{"formula": "AgLaRhY", "sg": "F-43m", "xc": "r2SCAN", "formation energy [eV per atom]": -0.49}
{"formula": "Ag2BaZn3", "sg": "C2/m", "xc": "r2SCAN", "formation energy [eV per atom]": -0.15}
{"formula": "LiNa3Sb2Se6", "sg": "C2/m", "xc": "r2SCAN", "formation energy [eV per atom]": -0.81}
{"formula": "Cm2AuP2O", "sg": "C2/m", "xc": "r2SCAN", "formation energy [eV per atom]": -1.76}
{"formula": "PbRhSr", "sg": "C2/m", "xc": "r2SCAN", "formation energy [eV per atom]": -0.53}
{"formula": "Au2Bi2In2Rh", "sg": "C2/m", "xc": "r2SCAN", "formation energy [eV per atom]": -0.21}
{"formula": "Ti4Bi2P", "sg": "I4/mcm", "xc": "r2SCAN", "formation energy [eV per atom]": -0.63}
{"formula": "BaCu3Mn4O12", "sg": "Im-3", "xc": "r2SCAN+U", "formation energy [eV per atom]": -1.63}
{"formula": "La2Mg16Bi", "sg": "R3m", "xc": "r2SCAN", "formation energy [eV per atom]": -0.12}
{"formula": "Ir2La3NiZn3", "sg": "P-62m", "xc": "r2SCAN", "formation energy [eV per atom]": -0.57}
{"formula": "Pt3Y5", "sg": "P63/mcm", "xc": "r2SCAN", "formation energy [eV per atom]": -1.05}
{"formula": "B4Co4Sm", "sg": "P42/n", "xc": "r2SCAN", "formation energy [eV per atom]": -0.42}